First-principles data

1. cubic VS (space group Fm3̄m, cubic): r2SCAN meta-GGA (remark: not the ground state) largest on-site spin moment 2.654 Bohr magnetons